Computed values

| Crystal | Space group | Case | Theory | Remark | Result |
|---|---|---|---|---|---|
| ordered SnS₀.₇₅Se₀.₂₅Te | P3m1 | neutral Sn vacancy (VSn) (site 1 of 4), 36-atom cell | rVV10 | - | density of states within about 0.4 eV of the Fermi level 0.398 states/eV per atom |
| iron boride Fe₃B₂ | P4/mbm | - | GGA-PBEsol | - | density of states within about 0.4 eV of the Fermi level 0.793 states/eV per atom; spin polarisation near the Fermi level -20.30 %; largest spin moment on one atom 1.827 μB |
| ordered Hf₀.₅Ti₀.₅Ir₂Zn | P4/mmm | Zr substituting for Ti (ZrTi), 1 in 4 | r²SCAN | doubtful: the average over energy may be far from the value at the Fermi level itself, and can even change the other way | density of states within about 0.4 eV of the Fermi level 0.173 states/eV per atom |
| yttrium scandium indium nitride YSc₂InN | P4/mmm | - | r2SCAN+SOC | - | density of states within about 0.4 eV of the Fermi level 0.472 states/eV per atom |
| Sc4Pt2CuCd | C2/m | - | HISS+SOC | - | density of states within about 0.4 eV of the Fermi level 0.426 states/eV per atom |
| La₂Ag₃GaAl₄ intermetallic | P-4m2 | Cd substituting for Ga (CdGa), 1 in 4 | HSE | - | density of states within about 0.4 eV of the Fermi level 0.393 states/eV per atom |
| Bi₂AsTe | R-3m | neutral He in an interstitial position (Heᵢ), 32-atom cell | r²SCAN | - | density of states within about 0.4 eV of the Fermi level 0.509 states/eV per atom |
| chromium tetraboride | Immm | - | r2SCAN-L | - | density of states within about 0.4 eV of the Fermi level 0.142 states/eV per atom |
| barium phosphide Ba₅P₃ | P6₃/mcm | - | OFR2 | - | density of states within about 0.4 eV of the Fermi level 0.352 states/eV per atom |
| Sc₃In₅ intermetallic | Cmmm | Ga substituting for In (GaIn) (site 3 of 3), 1 in 20 | GGA-PBEsol | - | density of states within about 0.4 eV of the Fermi level 0.626 states/eV per atom |
| MgPd₇As₂Te₂ | I4/mmm | Se substituting for Te (SeTe), 1 in 4 | HSEsol | - | density of states within about 0.4 eV of the Fermi level 0.324 states/eV per atom |
| TiPt₆Sn intermetallic | P4/mmm | - | GGA-PBEsol | - | density of states within about 0.4 eV of the Fermi level 0.450 states/eV per atom |
| Mg₃PdCu intermetallic | Cmcm | neutral antisite Mg on the Cu sublattice (MgCu), 30-atom cell | OFR2 | - | density of states within about 0.4 eV of the Fermi level 0.325 states/eV per atom |
| V3Al | Pm-3n | Mo substituting for Al, 25% Mo | r²SCAN | - | density of states within about 0.4 eV of the Fermi level 1.142 states/eV per atom; net spin moment of the cell 0.004 μB; largest spin moment on one atom 0.000 μB |
| titanium tantalum silicide Ti₃Ta₃Si₄ | C2 | Sb substituting for Si (SbSi) (site 3 of 3), 1 in 12 | HISS | - | density of states within about 0.4 eV of the Fermi level 0.250 states/eV per atom |
| CoIn₅ intermetallic | I4/mcm | - | HSE | - | density of states within about 0.4 eV of the Fermi level 0.329 states/eV per atom |
| LaCr₂Si₂C | P4/mmm | Mo substituting for Cr (MoCr), 1 in 8 | GGA-PBEsol | - | density of states within about 0.4 eV of the Fermi level 0.707 states/eV per atom; spin polarisation near the Fermi level 3.39 %; net spin moment of the cell 1.496 μB; largest spin moment on one atom 0.433 μB |
| ordered TiPdIn₀.₅Ga₀.₅ | P-6m2 | neutral antisite Ga on the In sublattice (GaIn), 36-atom cell | mBEEF | - | density of states within about 0.4 eV of the Fermi level 0.680 states/eV per atom |
| Pt₂NiAgCu₈ intermetallic | P2/m | neutral Cu vacancy (VCu) (site 5 of 5), 24-atom cell | r²SCAN | - | density of states within about 0.4 eV of the Fermi level 0.555 states/eV per atom |
| corundum vanadium sesquioxide | - | Ti substituting for vanadium (Ti_V), 1 in 16 | GGA-PBEsol | - | density of states within about 0.4 eV of the Fermi level 0.517 states/eV per atom; spin polarisation near the Fermi level 28.27 %; net spin moment of the cell 16.75 μB; largest spin moment on one atom 0.986 μB |
| HfTi₂Mn₈Zn intermetallic | P3m1 | W substituting for Mn (WMn) (next to 3 Hf, 6 Mn and 3 Ti), 4.17% W | GGA-PBEsol | - | density of states within about 0.4 eV of the Fermi level 1.124 states/eV per atom |
| Rh₃Al intermetallic | P4/mbm | Pb substituting for Al (PbAl), 1 in 8 | HISS | - | density of states within about 0.4 eV of the Fermi level 0.464 states/eV per atom |
| Al₂B₂Sb₃As | Cm | - | v2-sregTM | - | density of states within about 0.4 eV of the Fermi level 0.105 states/eV per atom |
| Hf₅IrGa₂ intermetallic | Fmmm | neutral Ga vacancy (VGa), 32-atom cell | r²SCAN | - | density of states within about 0.4 eV of the Fermi level 0.941 states/eV per atom |
| Sc4C2F | R-3m | neutral F interstitial, 28-atom cell | r²SCAN | doubtful: the cells may differ in a second way, such as a distortion that only some of them made, so their differences needn't come from the stated change | density of states within about 0.4 eV of the Fermi level 0.384 states/eV per atom |
| magnesium nickel boride MgNi₃B | Pm-3m | neutral antisite Ni on the Mg sublattice (NiMg), 35-atom cell | r²SCAN | doubtful: the average over energy may be far from the value at the Fermi level itself, and can even change the other way | density of states within about 0.4 eV of the Fermi level 0.631 states/eV per atom |
| Ti₂AlC MAX phase | - | - | LDA | - | density of states within about 0.4 eV of the Fermi level 0.413 states/eV per atom |
| Ta₂CrFe₃ intermetallic | R-3m | - | GGA-PBEsol | - | density of states within about 0.4 eV of the Fermi level 1.283 states/eV per atom; spin polarisation near the Fermi level -10.74 %; largest spin moment on one atom 0.563 μB |
| Nb4ZnC2P | P-6m2 | - | HSE | - | density of states within about 0.4 eV of the Fermi level 0.248 states/eV per atom |
| Hf5CN4 | I4/mmm | neutral Hf vacancy (next to 1 C and 5 N), 50-atom cell | r²SCAN | - | density of states within about 0.4 eV of the Fermi level 0.233 states/eV per atom |
| La₂Rh₃Al intermetallic | R-3m | neutral antisite Al on the Rh sublattice (AlRh), 24-atom cell | r²SCAN | - | density of states within about 0.4 eV of the Fermi level 0.501 states/eV per atom |
| chromium titanium tungsten nitride Cr₂TiW₂N₅ | P3m1 | C substituting for N (CN) (site 1 of 5), 1 in 20 | r²SCAN | doubtful | density of states within about 0.4 eV of the Fermi level 0.430 states/eV per atom; spin polarisation near the Fermi level 46.79 %; net spin moment of the cell 8.736 μB; largest spin moment on one atom 2.346 μB |